First-principles data

When rhombohedral AgLaO2 (R-3m) (+1% uniaxial strain along [0001]) is calculated with PET-OMAD-S (machine-learned potential), the volume per atom is 19 Å³/atom.
When tetragonal YSiGeNbSe8 (I-4m2) is calculated with DFT (LDA), the volume per atom is 25 Å³/atom.